Simulation summary

1. trigonal Sn$_{4}$CuAu$_{3}$ (#164): PET-MAD-S 1.6 (machine-learned potential) (remark: doubtful: the cell and its end members may not have kept one structure) E$_{mix}$ (ref. SnCu and SnAu, both P63/mmc) -11.37 meV atom⁻¹